Relaxed structures from a DFT study of the gas-phase protolysis Ta(NH2)3F2 + NH3 → Ta(NH2)4F + HF

They can include metastable forms and fragments. Learned potentials proposed many of the starting structures.

A free molecule (1 F, 8 H, 4 N and 1 Ta atoms, singlet), relaxed in ωB97X-D3(BJ):
14
pbc="F F F"
Ta 0.062 0.186 0.258
F 0.261 1.706 1.441
N -0.316 -0.969 -1.339
H -0.2 -1.972 -1.324
H -0.642 -0.677 -2.251
N 1.504 1.112 -0.765
H 1.835 0.842 -1.678
H 1.851 2.02 -0.49
N 0.649 -1.293 1.43
H 0.049 -1.777 2.083
H 1.611 -1.575 1.559
N -1.872 0.661 0.377
H -2.188 1.477 0.883
H -2.605 0.259 -0.185

The reactants' complex (2 F, 9 H, 4 N and 1 Ta atoms, singlet), relaxed in ωB97X-D3(BJ):
16
pbc="F F F"
Ta -0.011 0.491 0.07
F 1.714 1.38 0.251
F -0.312 0.944 1.936
N -0.612 2.02 -1.026
H 0.002 2.788 -1.259
H -1.552 2.182 -1.353
N 0.456 -0.752 -1.438
H 0.738 -1.72 -1.419
H 0.393 -0.434 -2.394
N -1.785 -0.415 0.3
H -2.381 -0.271 1.105
H -2.213 -1.052 -0.356
N 1.242 -1.139 1.244
H 0.897 -2.092 1.22
H 2.201 -1.117 0.914
H 1.223 -0.812 2.206
